Calculations on the TiCo2Al3 (110) surface (P4/mmm) (6.0-Å-thick slab) with DFT-r2SCAN yield a workfunction of 4.5 eV.

Calculations on the ZrAuIn (11-20) surface (P63mc) (11.4-Å-thick slab) with TM yield a workfunction of 4.4 eV.

Calculations on the Co2AgSn4 (10-11) surface (R-3m) (10.7-Å-thick slab) with DFT (LDA) yield a workfunction of 4.4 eV.

With BEEF-vdW, we obtain for a (110) film of Ti2NbCo (about 8 Å thick (on the ordered crystal's own axes), with Ir for the outermost Co) a workfunction of 4.4 eV.

Calculations on Te_Br in a sheet of LuOBr (x_Te = 25%) with DFT-r2SCAN (remark: doubtful) yield a workfunction of 6.0 eV.

With r2SCAN+SOC, we obtain for the (001) surface of MgAu6Zn5 (Immm) (13.1 Å film) a workfunction of 4.8 eV.

Calculations on the HfZr2C3 (110) surface (I4/mmm) (9.3-Å-thick slab) with MS-PBEl yield a workfunction of 3.7 eV.

With HISS, we obtain for the Mg4Sc3Ag (110) surface (P4/mmm) (7.4-Å-thick slab) a workfunction of 3.9 eV.

With DFT-r2SCAN, we obtain for the Fe7Co2 (0001) surface (P-3m1) (21.8-Å-thick slab) a workfunction of 3.7 eV.

Calculations on the Co3AuSn2 (10-10) surface (P-3m1) (7.5-Å-thick slab) with DFT-HSE06 yield a workfunction of 4.5 eV.

Calculations on a (010) surface slab of Sc6SiSe5 (~12 Å thick ({110} of the parent cubic lattice), outermost Sc replaced by Al) with DFT-r2SCAN yield a workfunction of 4.6 eV.

Calculations on the ScNi2P2 (100) surface (I4/mmm) (5.6-Å-thick slab) with mTASK yield a workfunction of 3.8 eV.

Calculations on the RuIr2Si2 (11-20) surface (P-3m1) (11.9-Å-thick slab) with DFT-PBEsol yield a workfunction of 5.0 eV.

Calculations on the TaNiAl2 (110) surface (P4/mmm) (10.0-Å-thick slab) with r2SCAN+rVV10 yield a workfunction of 4.5 eV.

With DFT-HSE06, we obtain for the (101) surface of Hf4AlP (P4/mcc) (8.2 Å film) a workfunction of 3.5 eV.

Calculations on the MgLaCu (10-10) surface (P-62m) (13.2-Å-thick slab) with DFT (LDA) yield a workfunction of 3.1 eV.